Computed values

oxygen interstitial defect at the interface formed by Si0.5Ge0.5 on the (001) face of germanium, areal density 1.55 × 10¹⁴ cm⁻² by DFT (r2SCAN) (remark: the alloy is an ordered stand-in) => dopant segregation energy (interface minus Ge bulk) -1.78 eV, E(solute at interface) − E(solute in bulk Si0.5Ge0.5) 0.00 eV, partition energy ΔE_part (Si0.5Ge0.5 − Ge) -1.78 eV, band line-up shift (Si0.5Ge0.5 minus Ge) 0.05 eV
Zr in place of Ni at the interface of NiSi(010) on Si(001), 1.69×10¹⁴ per cm² by hybrid DFT (HSE06) (remark: another sort of site lies lower; a nearly equal site gives another shift; this method puts another site lower; a lone dopant may differ; an idealized interface; the same calculation in r2SCAN failed its lab check) => E(solute at interface) − E(solute in bulk NiSi) -1.51 eV, ΔφBn, doped minus clean interface 0.11 eV
N in place of Si at the interface of C54-TiSi2(111) on Si(001), 1.12×10¹⁴ per cm² by hybrid DFT (HSE06) (remark: another sort of site lies lower; the reference site may not be converged; an idealized interface; the same calculation in r2SCAN failed its lab check) => segregation energy referenced to the C54-TiSi2 interior (negative favours the interface) -3.27 eV
boron-doped NiSi2/Si(111) interface of type B, with the dopant on Si sites, areal density 1.95 × 10¹⁴ cm⁻² by hybrid DFT (HSE06) (remark: a lone dopant may differ; an idealized interface; the same calculation in r2SCAN failed its lab check) => dopant segregation energy (interface minus Si bulk) -0.32 eV, E(solute at interface) − E(solute in bulk NiSi2) -0.51 eV, partition energy ΔE_part (NiSi2 − Si) 0.20 eV
Ge in place of Si at the interface of CoSi2(001) on Si(001), sevenfold, 0.84×10¹⁴ per cm² by DFT (r2SCAN) (remark: the contact is strongly strained; an idealized interface; this method failed its lab check) => dopant segregation energy (interface minus Si bulk) -0.02 eV, E(solute at interface) − E(solute in bulk CoSi2) -0.69 eV
As_Si at the A-type CoSi2/Si(111) interface, areal density 0.65 × 10¹⁴ cm⁻² by DFT (r2SCAN) (remark: the contact is strongly strained; an idealized interface; this method failed its lab check) => dopant segregation energy (interface minus Si bulk) -0.33 eV, E(solute at interface) − E(solute in bulk CoSi2) -0.55 eV
In in place of Al or Ga at the interface of Al0.5Ga0.5As on GaAs(001), 0.78×10¹⁴ per cm² by DFT (r2SCAN) => E(solute at interface) − E(solute in bulk GaAs) -0.05 eV, E(solute at interface) − E(solute in bulk Al0.5Ga0.5As) 0.02 eV, band offset shift (Al0.5Ga0.5As − GaAs) 0.00 eV
Be impurity at the Ga site of the NiAl(001)/GaAs(001) heterointerface, areal density 0.78 × 10¹⁴ cm⁻² by DFT (r2SCAN) (remark: the reference site may not be converged; an idealized interface; this method failed its lab check on Si and Ge) => E(solute at interface) − E(solute in bulk GaAs) -0.30 eV
substitutional As on the Ge/Si site at the NiSi0.5Ge0.5(010)/Si0.5Ge0.5(001) interface, areal density 0.81 × 10¹⁴ cm⁻² by DFT (r2SCAN) (remark: a nearly equal site gives another shift; the reference site may not be converged; an idealized interface; this method failed its lab check) => E(solute at interface) − E(solute in bulk Si0.5Ge0.5) -0.60 eV, E(solute at interface) − E(solute in bulk NiSi0.5Ge0.5) -0.31 eV
aluminum contact on germanium, Al(001)/Ge(001), with nitrogen replacing germanium at the interface, areal density 1.55 × 10¹⁴ cm⁻² by DFT (r2SCAN) (remark: another sort of site lies lower; an idealized interface; this method failed its lab check) => dopant segregation energy (interface minus Ge bulk) -2.79 eV, ΔφBn, doped minus clean interface 0.03 eV
NiGe(101)/Ge(111) contact with Ga dopant atoms on interfacial Ge sites, areal density 1.79 × 10¹⁴ cm⁻² by hybrid DFT (HSE06) (remark: an idealized interface; the same calculation in r2SCAN failed its lab check) => dopant segregation energy (interface minus Ge bulk) -0.86 eV, E(solute at interface) − E(solute in bulk NiGe) -0.30 eV, partition energy ΔE_part (NiGe − Ge) -0.55 eV
C impurity at the P site of the TiN(001)/InP(001) heterointerface, areal density 1.43 × 10¹⁴ cm⁻² by hybrid DFT (HSE06) (remark: the reference site may not be converged; an idealized interface; the same calculation in r2SCAN failed its lab check on Si and Ge) => E(solute at interface) − E(solute in bulk InP) -0.98 eV
N in place of As or P at the interface of In0.5Al0.5As on InP(001), 0.72×10¹⁴ per cm² by DFT (r2SCAN) => E(solute at interface) − E(solute in bulk InP) -0.36 eV, E(solute at interface) − E(solute in bulk In0.5Al0.5As) 0.21 eV, band offset shift (In0.5Al0.5As − InP) 0.00 eV
interstitial H at the TiN(001)/InP(001) interface, areal density 1.43 × 10¹⁴ cm⁻² by hybrid DFT (HSE06) (remark: the contact is strongly strained; an idealized interface; the same calculation in r2SCAN failed its lab check on Si and Ge) => E(solute at interface) − E(solute in bulk TiN) -2.72 eV
NiSi(010)/Si(001) contact with As dopant atoms on interfacial Si sites, areal density 0.84 × 10¹⁴ cm⁻² by DFT (r2SCAN) (remark: a nearly equal site gives another shift; an idealized interface; this method failed its lab check) => dopant segregation energy (interface minus Si bulk) -0.57 eV, E(solute at interface) − E(solute in bulk NiSi) -0.85 eV, ΔφBn, doped minus clean interface -0.09 eV
PdGe(001)/Ge(111) contact with B dopant atoms on interfacial Ge sites, areal density 1.2 × 10¹⁴ cm⁻² by DFT (r2SCAN) (remark: an idealized interface; this method failed its lab check) => dopant segregation energy (interface minus Ge bulk) -0.40 eV, E(solute at interface) − E(solute in bulk PdGe) -0.95 eV, partition energy ΔE_part (PdGe − Ge) 0.55 eV
substitutional Y on the Ti site at the TiSi(001)/Si(111) interface, areal density 1.95 × 10¹⁴ cm⁻² by hybrid DFT (HSE06) (remark: the contact is strongly strained; an idealized interface; the same calculation in r2SCAN failed its lab check) => E(solute at interface) − E(solute in bulk TiSi) -0.75 eV
substitutional W on the Ni site at the NiSi(010)/Si(001) interface, areal density 1.69 × 10¹⁴ cm⁻² by DFT (r2SCAN) (remark: an idealized interface; this method failed its lab check) => E(solute at interface) − E(solute in bulk NiSi) -0.61 eV, ΔφBn, doped minus clean interface 0.04 eV
Si_Ga at the Au(001)/GaAs(001) interface, areal density 1.56 × 10¹⁴ cm⁻² by DFT (r2SCAN) (remark: the reference site may not be converged; a lone dopant may differ; an idealized interface; this method failed its lab check on Si and Ge) => E(solute at interface) − E(solute in bulk GaAs) -1.13 eV
N substituting for Ge at the interface between GaAs and the Ge(110) substrate, areal density 1.46 × 10¹⁴ cm⁻² by hybrid DFT (HSE06) => dopant segregation energy (interface minus Ge bulk) -0.33 eV
substitutional In impurity (Al or Ga site) at the Al0.25Ga0.75As/GaAs(001) interface, areal density 1.56 × 10¹⁴ cm⁻² by hybrid DFT (HSE06) => E(solute at interface) − E(solute in bulk GaAs) -0.03 eV, E(solute at interface) − E(solute in bulk Al0.25Ga0.75As) 0.00 eV, partition energy E_part (in Al0.25Ga0.75As − in GaAs) -0.03 eV, band offset shift (Al0.25Ga0.75As − GaAs) 0.00 eV
WSi2(110)/Si(111) contact with Ge dopant atoms on interfacial Si sites, areal density 0.49 × 10¹⁴ cm⁻² by DFT (r2SCAN) (remark: the contact is strongly strained; an idealized interface; this method failed its lab check) => dopant segregation energy (interface minus Si bulk) -0.04 eV, E(solute at interface) − E(solute in bulk WSi2) -0.93 eV
Si→Sn substitution at the NiSi(001)/Si(001) junction interface, areal density 1.12 × 10¹⁴ cm⁻² by DFT (r2SCAN) (remark: the contact is strongly strained; an idealized interface; this method failed its lab check) => dopant segregation energy (interface minus Si bulk) -0.68 eV, E(solute at interface) − E(solute in bulk NiSi) -1.19 eV, partition energy ΔE_part (NiSi − Si) 0.51 eV
WSi2(110)/Si(111) contact with Sb dopant atoms on interfacial Si sites, areal density 1.95 × 10¹⁴ cm⁻² by DFT (r2SCAN) (remark: a nearly equal site gives another shift; the contact is strongly strained; an idealized interface; this method failed its lab check) => dopant segregation energy (interface minus Si bulk) -0.63 eV, E(solute at interface) − E(solute in bulk WSi2) -2.71 eV, partition energy ΔE_part (WSi2 − Si) 2.08 eV
substitutional Ga on the Ge/Si site at the PtSi(110)/Si0.5Ge0.5(111) interface, areal density 0.63 × 10¹⁴ cm⁻² by DFT (r2SCAN) (remark: an idealized interface; this method failed its lab check) => E(solute at interface) − E(solute in bulk Si0.5Ge0.5) -0.79 eV, E(solute at interface) − E(solute in bulk PtSi) 0.07 eV
Si in place of Ge at the interface of GeO2 on Ge(001), 1.55×10¹⁴ per cm² by DFT (r2SCAN) (remark: an idealized interface; this method failed its lab check) => dopant segregation energy (interface minus Ge bulk) -3.83 eV, dopant-induced potential step at the GeO2/Ge interface (positive when GeO2 bands rise relative to Ge) -0.02 eV
Si→S substitution at the NiSi2(110)/Si(110) junction interface, areal density 1.59 × 10¹⁴ cm⁻² by hybrid DFT (HSE06) (remark: an idealized interface; the same calculation in r2SCAN failed its lab check) => dopant segregation energy (interface minus Si bulk) -1.51 eV, E(solute at interface) − E(solute in bulk NiSi2) -1.15 eV, partition energy ΔE_part (NiSi2 − Si) -0.36 eV, ΔφBn, doped minus clean interface -0.11 eV
substitutional Te on Ge or Si sites at the Ge/Si0.25Ge0.75(001) interface, areal density 1.59 × 10¹⁴ cm⁻² by DFT (r2SCAN) (remark: the alloy is an ordered stand-in) => E(solute at interface) − E(solute in bulk Si0.25Ge0.75) -0.03 eV, dopant segregation energy (interface minus Ge bulk) -0.05 eV, partitioning energy (bulk Ge minus bulk Si0.25Ge0.75) 0.02 eV
Pt in place of Ni at the interface of NiSi(212) on Si(001), 1.69×10¹⁴ per cm² by hybrid DFT (HSE06) (remark: the contact is strongly strained; an idealized interface; the same calculation in r2SCAN failed its lab check) => E(solute at interface) − E(solute in bulk NiSi) -0.21 eV
Ga replacing Ge or Si at the interface between Si0.5Ge0.5 and the Si(111) substrate, areal density 1.95 × 10¹⁴ cm⁻² by hybrid DFT (HSE06) (remark: the alloy is an ordered stand-in) => dopant segregation energy (interface minus Si bulk) -0.31 eV, E(solute at interface) − E(solute in bulk Si0.5Ge0.5) 0.03 eV, partition energy ΔE_part (Si0.5Ge0.5 − Si) -0.35 eV
interfacial Sb-site P in the InAs/GaSb(001) heterostructure, areal density 1.33 × 10¹⁴ cm⁻² by hybrid DFT (HSE06) => E(solute at interface) − E(solute in bulk GaSb) -0.11 eV, band offset shift (InAs − GaSb) 0.02 eV
substitutional Be impurity (Ga or In site) at the In0.25Ga0.75N/GaN(0001) interface, areal density 0.95 × 10¹⁴ cm⁻² by DFT (r2SCAN) => E(solute at interface) − E(solute in bulk GaN) -0.20 eV, E(solute at interface) − E(solute in bulk In0.25Ga0.75N) 0.14 eV